DFT results

Within r²SCAN+U, triclinic Fe7O8 (P-1) is found to have a formation energy of -1.47 eV/atom.

thiospinel Cr2MgS4 was studied in harmonic phonons (r²SCAN+rVV10, with PBEsol+U's Born charges), where its lowest optical phonon at Γ (negative if imaginary) by r2SCAN equals 130 cm⁻¹, its highest phonon at Γ without the LO shift by r2SCAN equals 389 cm⁻¹, its lowest phonon among the waves that double the cell (negative if imaginary) by r2SCAN equals 69 cm⁻¹, its most imaginary phonon (negative, or 0 if there is none) by r2SCAN equals 0 cm⁻¹, its top of the phonon spectrum by r2SCAN equals 419 cm⁻¹ and its mean phonon frequency by r2SCAN equals 261 cm⁻¹.

Within DFT-r2SCAN, triclinic Al3Fe3Sn2 (P-1) is found to have a net magnetic moment of 0.00 μB/atom.

Within r²SCAN+U+rVV10, trigonal Ga2Mg2O9Ti2 (P-3c1) (no spin) is found to have a volume of 10.1 Å³/atom.

rhombohedral C3Ga2Ta5 (R-3m) was studied in DFT-r2SCAN, where its calculated band gap equals 0.00 eV.

Within DFT-HSE06, LiLa2MoO6 (P21/c) is found to have a formation energy of -2.85 eV/atom.

cubic CrCu6O8 (Fm-3m) was studied in DFT-HSE06, where its volume equals 12.2 Å³/atom.

Within r²SCAN+rVV10, rhombohedral AlSe (R3m) is found to have a net magnetic moment of 0.00 μB/atom.